First-principles data

| Crystal | Space group | Case | Theory | Result |
|---|---|---|---|---|
| Li4NbO4 | I4/m | - | DFT (PBEsol) | volume 11 A^3/atom |
| BaCaMg4P4 | P2/m | +3% biaxial strain in the (100) plane, other dimensions held | PBE+D3 | directional harmonic mean hole mass ⟨1/m_h*⟩⁻¹ 0.296 m_0 |
| Cu3InAlO6 | R3m | - | DFT (PBEsol) | ρ 5.767 g/cm^3; average nearest-neighbor distance 1.936 Å; unit cell dimension a 3.239 Å; lattice constant c 40.73 Å; average nearest-neighbor distance at the 4-coordinate Cu site 1.957 Å |
| CuZnO2 | P3m1 | - | DFT (PBEsol) | volume 11 A^3/atom |